DFT results

Formula & System & Method & Remark & Result \\
\hline
Gd/Ta-codoped Hf$_{0.5}$Zr$_{0.5}$O$_2$ in the antipolar Pbca phase, 6.25 cation% Gd and 6.25 cation% Ta & 0 GPa, Hf$_{14}$Zr$_{14}$Gd$_2$Ta$_2$O$_{64}$ quasirandom supercell, single configuration & HSE06 on r2SCAN+rVV10 geometries & not checked against measurements; 4f levels left out & energy of the highest filled state with respect to the polar Pca2_1 phase's, with the anions as the alignment reference -0.11 eV; anion-aligned conduction band edge, with the polar Pca21 phase's conduction band edge as zero -0.12 eV \\
bare Rh(111) surface & etch step NF3(g) → 2 F (each on 2 Rh) + F (on 3 Rh) + N (on 3 Rh) (NF3 breaking its N-F bond), surface area of 0.99 nm² per cell & r2SCAN+rVV10 & not checked against measurements; r2SCAN+rVV10's magnetism here may be an artefact & activation energy from the adsorbed state 0.05 eV; relative energy of the transition state, with the separated reactants as zero -0.55 eV; E$_a$,rev 6.44 eV; max_(i<j) (E$_j$ − E$_i$) along the reaction path 0.05 eV \\
α-AlF3(01-12) with one added AlF3 unit & reaction Al* + 3 F* + 3 Hacac(g) → Al(acac)3(g) + 3 HF(g) at the added Al atom (originally bonded to 5 F), 1.92 nm² cell & rev-vdW-DF2//r2SCAN+rVV10 & r2SCAN+rVV10 missed its lab check on which materials etch & overall ΔE per removed atom 1.95 eV \\
reaction [SiF$_2$(OH)$_2$] + H$_2$O ⇌ [SiF$_2$(OH)$_3$]⁻ + H⁺ in aqueous solution & - & LC-ωPBE-D3(BJ)/SMD//B3LYP-D4 with no outer waters and a literature proton hydration energy & the same calculation in ωB97M-V/SMD missed its lab check; the method's mean absolute error on like measurements is 4.1 log units & acid dissociation exponent at 25 °C 5.1 \\
a free-standing (001) film of 4 cation layers cut from polar orthorhombic (Pca21) ZrO2 & polar axis c, with 2 × (O replaced by 2 F) on each face per 27 Å² cell, faces named by its polarization as cut & r2SCAN+rVV10 & not checked against measurements; the film left that phase as it relaxed, and what it became depends on the search & Δd_1,2/d$_{bulk}$ (cation layers counted from the positive-polarization face) 11.0 %; Δd_2,3/d$_{bulk}$ (cation layers counted from the positive-polarization face) -7.6 %; Δd_3,4/d$_{bulk}$ (cation layers counted from the positive-polarization face) 11.0 % \\
NH$_2$/NH-bearing a-Si$_3$N$_4$ in a rearranged geometry after 1.7 NH$_2$ → Br substitutions per nm² & reaction NH2(surface) + HBr(g) → Br(surface) + NH3(g), surface area of 1.16 nm² per cell & rev-vdW-DF2//r2SCAN+rVV10 & not checked against measurements; its edge-sharing tetrahedra may be unusually reactive; one patch of a glass that a learned potential made & integral reaction energy at this coverage, averaged from zero coverage -0.43 eV; mean energy change of the reaction on going from 0.9 nm⁻² to this coverage -0.38 eV \\
amorphous InGaZnO$_4$ (a-InGaZnO$_4$) & In atom (bonded to 5 O; 2.96 Å from the defect) at an O vacancy holding two H (charge +2; as one H on metal and a hydroxyl; the missing O was bonded to 1 In, 1 Ga and 1 Zn; nearest metals Zn at 1.9 Å, Ga at 2.0 Å, In at 2.5 Å, Ga at 2.7 Å and Ga at 3.1 Å) & DFT-r2SCAN & not checked against measurements; a learned potential made the glass; without the cell's charged background, about 0.2 eV higher per unit of positive charge; with the core hole its sign may differ & initial-state In 1s core-level binding energy shift relative to the In average in the defect-free film -0.09 eV; In 1s binding energy shift in the initial-state approximation, relative to the same atom without the defect 0.14 eV \\
β-Ga$_2$O$_3$ film (C2/m phase, (001) orientation, free-standing, 6 cation layers) & indexed on a 12.2 × 3.0 × 5.8 Å cell, 2×1 cell, with 2 × (O replaced by NH) on each face per 37 Å² cell & r2SCAN+rVV10 & the same calculation in HSE06 missed its lab check; sensitive to the arrangement of H; the k-mesh can miss a band edge & ionization energy from the bulk VBM averaged over both surfaces 7.36 eV \\